We ran DFT-HSE06 on the O-site N dopant in low-density a-InGaZnO<sub>4</sub> (5.24 g/cc) (on a threefold-coordinated O site with Ga (1.84, 1.84 Å) and Zn (2.04 Å) neighbors in the pristine host) (remark: a learned potential made the glass; not checked against measurements, and a related check on crystals missed; a single hole may be bound too weakly; one site in one model) and found that its effective correlation energy U_eff is 0.57 eV.